Formula, Symmetry, Method, Formation energy [eV per atom]
CsTaI6, C2/c, r2SCAN+rVV10, -0.88